Computed values

compound; symmetry; case; functional; surface energy σ [J m-2]
Sr5CaSe6; C2/m; (131) surface, ending in Sr5CaSe6 over Sr5CaSe6; r2SCAN+rVV10; 0.5
hexagonal ScRu2(0001) slab; P6_3/mmc, No. 194; terminated by half a plane of Ru, with Sc beneath; r²SCAN; 2.4